Calculated properties

Zr3Al4C6 [R-3m] by HSE06 => computed band gap Eg 0.0 eV